## interstitial oxygen in low-density amorphous InGaZnO4 (4.75 g/cm³), at a site where it rests at charge 0 as a peroxide ion, with O bonded to Ga at 1.90 Å, In at 2.28 Å, and O bonded to Zn at 2.15 Å, In at 2.25 Å, In at 2.26 Å, Fermi level at the conduction band minimum, against ½O2
HSE06 (relaxed in HSE06) results
remark: a learned potential made the glass; not checked against measurements, and a related check on crystals missed; one site in one model; includes a lasting rearrangement of the glass
formation energy (charge -2): -1.43 eV

## AlN(10-10) with all Al on-top sites singly occupied by OH and all N on-top sites by H, band of the Al-O stretch of OH bonded to Al (one mode per cell), simulation cell of 0.9 nm²
GGA-PBEsol results
harmonic wavenumber: 779 cm-1

## rutile germanium(IV) oxide, Al replacing Ge, charge 0, spin 1/2, about Cs symmetry, nucleus: Ge with 6 O at 1.83 to 1.98 Å, 1.98 Å from the atom with the most spin
PBEsol on HSE06 geometries results
remark: the isotropic part lacks core polarization
isotropic ⁷³Ge hyperfine coupling a: 6.00 MHz
axial ⁷³Ge hyperfine coupling b (A∥ = a + 2b): 0.13 MHz

## Hf2Al in I4/mcm, r2SCAN lattice parameters and atomic positions
LAK + Boltzmann transport with a constant mean free path results
remark: the same calculation in r2SCAN missed its lab check; so anisotropic that a polycrystal's value can lie far from the mean
apparent carrier density from the size of the mean Hall coefficient at 295 K: 3.20 ×10²² cm⁻³
Hall mobility at 295 K per nm of mean free path: 1.42 cm²/(V s)

## gaseous ZnCl(OtBu), name: (tert-butoxo)chlorozinc
binary-encounter-Bethe (BEB) theory on Hartree-Fock orbitals with an ωB97M-V threshold results
remark: not checked against measurements
peak total electron-impact ionization cross section: 17.2 Å²
electron energy at the peak of the ionization cross section: 81 eV

## NH2⁺ + IrCl3 + 2e⁻ fragmentation channel of gas-phase IrCl3(NH2) under electron impact
PBE0-D3(BJ)//ωB97X-D3(BJ) results
remark: not checked against measurements
thermochemical threshold energy at 0 K: 13.69 eV

## amorphous In-Ga-Zn oxide (In:Ga:Zn = 1:1:2), O atom (of a hydroxyl; neighbours Zn at 1.96 Å (which has 3 O), Zn at 1.96 Å (4 O), In at 2.44 Å (6 O); H at 0.997 Å; 1.0 Å from the defect) at an O vacancy holding two H (charge +2; as one H on metal and a hydroxyl; the missing O was bonded to 1 In and 3 Zn; nearest metals Zn at 2.0 Å, Zn at 2.0 Å, In at 2.1 Å, Zn at 2.4 Å and Zn at 3.6 Å)
r²SCAN results
remark: such values missed their lab check; a learned potential made the glass
quadrupole coupling C_Q of ¹⁷O: -3.98 MHz
field-gradient asymmetry η: 0.13

## freestanding ZrO2 membrane with (-111) faces and 3 cation layers, derived from the monoclinic P21/c polymorph, per face and per 44 Å² cell: 4 O exchanged, each for 2 F
r2SCAN+rVV10 results
remark: not checked against measurements
effective coordination number in cation layer 1 (counted from the surface, mean of both faces): 6.6
effective coordination number in cation layer 2 (counted from the surface, mean of both faces): 6.7

## amorphous In-Ga-Zn oxide (In:Ga:Zn = 1:3:2), O atom (bonded to 2 Ga and 1 Zn; 3.37 Å from the defect) at interstitial H (charge -1; as H on metal; nearest metals Zn at 1.7 Å, Zn at 1.7 Å, Ga at 2.8 Å, Ga at 3.0 Å and Ga at 3.4 Å)
HSE06 on r2SCAN geometries results
remark: such values missed their lab check; a learned potential made the glass; usually not the lowest form at this charge
quadrupole coupling C_Q of ¹⁷O: 6.38 MHz

## Sc(Me-amd) adsorbed on Sc/Si-terminated ScSi(010) (axes c < a < b), Me-amd: N,N'-dimethylacetamidinate
rev-vdW-DF2 results
remark: this method missed its lab check; the program warned about an electronic state
formation energy (against Sc(s), CH4(g), NH3(g) and H2(g)): 2.38 eV

## gaseous Mn(nacnac)2, nacnac: N,N'-dimethyl-2,4-pentanediiminato
PBE0-D3(BJ) results
energy of the quartet relative to the sextet: 81.9 kJ/mol

## a-SiO2 (4.1 OH/nm²), reaction O-H* + AlMe2(OiPr) → O-AlMe2* + iPrOH (AlMe2(OiPr) = isopropoxodimethylaluminium) at a full inhibitor layer of acetic acid (bound by AcOH + OH* → C2H3O2* + H2O; 3.4 per nm²), less one molecule per cell,, supercell area 1.45 nm², p_gas = 10 Pa
transition-state theory on optB88-vdW//r2SCAN+rVV10 results
remark: not checked against measurements; one patch of a glass that a learned potential made; the slab has a lower form; with estimated vibrations
Arrhenius activation energy of the reaction from the adsorbed state (250 °C): 0.29 eV
log10 of the rate constant of the reaction from the adsorbed state in s⁻¹ (250 °C): 10.3
log10 of the reverse rate constant in s⁻¹ (250 °C): 4.6
Arrhenius activation energy of desorption of the gaseous product (250 °C): 1.12 eV
log10 of the rate constant of desorption of the gaseous product in s⁻¹ (250 °C): 6.2
log10 of the reaction probability per collision (250 °C): 0.0

## beryllium-doped wurtzite Zn0.67Mg0.33O (16.7% of cation sites), fully relaxed, single Zn24Mg16Be8O48 SQS
LDA results
remark: not checked against measurements
longitudinal sound speed along c at open circuit: 7.32 km/s

## the gas-phase reaction WO(OtBu)4 → WO(OH)(OtBu)3 + Me2C=CH2
ωB97M(2)//ωB97M-V results
remark: not checked against measurements
activation enthalpy at 298 K (one step): 191.5 kJ/mol

## Al2O3/Al0.25Ga0.75N(0001), O atom (bonded to 3 Al at 1.85 to 1.90 Å; 2.4 Å from the defect's centre; 1.3 Å into the amorphous Al2O3 from the interface at the N face (000-1) of Al0.25Ga0.75N) at an O vacancy (charge +1; spin moment 1 μB; 3.2 Å into the amorphous Al2O3 from the interface at the N face (000-1) of Al0.25Ga0.75N) in a stack
PBEsol ΔSCF on HSE06 geometries results
remark: atoms' shifts narrowly missed their lab check; one small model of the interface; the glass has partly ordered; the mean of any spin-split line
core-level O 1s binding-energy shift (relative to the mean line inside the amorphous Al2O3 without the defect): 0.77 eV

## TiSi2 (Strukturbericht C54), (011) twin boundary, Ni on Ti site, most stable site, one solute atom per 1.13 nm², with a the shortest axis and c the longest
r²SCAN results
shortest Ni-Si distance from the solute: 2.48 Å
shortest Ni-Ti distance from the solute: 3.14 Å
Bader charge of the Ni solute: -0.08 e
Voronoi volume of the Ni solute: 15.2 Å³

## clean ruthenium (0001) surface, reaction Ru(EtCp)2 → C14H17Ru* + H* (by C-H scission; Ru(EtCp)2 = bis(ethylcyclopentadienyl)ruthenium) at a full inhibitor layer of (dimethylamino)trimethylsilane (bound by SiMe3(NMe2) → SiC5H14N* + ½ H2; 1.9 per nm²), less one molecule per cell,, supercell area of 1.57 nm²
r2SCAN+rVV10 results
remark: an unconfirmed saddle
Bader charge of the reacting Ru atom at the transition state: 0.08 e
Bader charge of the reacting C atom at the transition state: -0.32 e
Bader charge of the reacting H atom at the transition state: -0.03 e

## interstitial K atom in Si-rich hydrogenated amorphous silicon nitride (a-SiN:H) containing 13 at.% H, +1 charge state, average over supercells
r2SCAN+rVV10 on r2SCAN geometries results
remark: not checked against measurements; the glass is a bond-switching model; a lower path may be missing
barrier to migrate 10 Å from its lowest site: 5.98 eV

## interstitial H in amorphous In-Zn oxide (In:Zn = 1:2)
r²SCAN results
remark: a learned potential made the glass; the activation energy is too high, to judge by measurements
standard deviation over samples of the long-range migration barrier from the deepest site (charge +1): 0.14 eV

## free pair of neutral silicon and rhenium atoms, lowest-energy state found, separate α and β spatial orbitals
scalar-relativistic Hartree-Fock results
remark: unlike r2SCAN's
net number of unpaired spins (1.2 Å apart): 3

## SiH3I_ads → SiH3_ads + I_ads on silicon-terminated Mo3Si(110)
harmonic transition-state theory on r2SCAN+rVV10//rev-vdW-DF2 results
remark: the same calculation in rev-vdW-DF2 missed its lab check on barriers; it probably has a faster way to split
log10 of the forward rate constant in s⁻¹ (200 °C): 12.0
log10 of the forward rate constant in s⁻¹ (300 °C): 12.1
log10 of the forward rate constant in s⁻¹ (400 °C): 12.2
log10 of the backward rate constant in s⁻¹ (300 °C, per site at unit coverages): 9.5
log10 of the reaction probability per collision from the gas (300 °C): 0.0

## amorphous In-Ga-Zn-O (In:Ga:Zn = 1:2:1), O atom (bonded to 2 In, 1 Ga and 1 Zn; 2.55 Å from the defect) at an O vacancy holding one H (charge +1; as H on metal; the missing O was bonded to 3 In and 1 Ga; nearest metals In at 1.9 Å, In at 2.5 Å, In at 2.6 Å, Ga at 2.7 Å and Zn at 3.0 Å)
LAK on r2SCAN geometries results
remark: such values missed their lab check; a learned potential made the glass; includes a lasting rearrangement of the glass
quadrupole coupling C_Q of ¹⁷O: -2.07 MHz

## diamond cubic Si in Fd-3m, interstitial Cu
HSE06 results
distance from the Cu atom to its nearest neighbour, Si (charge +1): 2.42 Å

## bare (001) surface of monoclinic HfO2, surface Hf atom (bonded to 5 O, and to S of the adsorbate; 0.8 Å below the adsorbate-free surface's top heavy atom) beside intact adsorbed EtSH, adsorption density 0.95 nm⁻²
r2SCAN ΔSCF on r2SCAN+rVV10 geometries results
remark: its lab check passed, but had no case like this; the surface is metastable, as it has a lower form; at best metastable, as a reacted form is lower; less sure for a transition metal in a compound
core-level Hf 4f7/2 binding-energy shift (relative to the substrate's own line): -0.07 eV
initial-state part of the Hf 4f7/2 shift (relative to the substrate's own line): -0.12 eV
final-state (screening) part of the Hf 4f7/2 shift (relative to the substrate's own line): 0.05 eV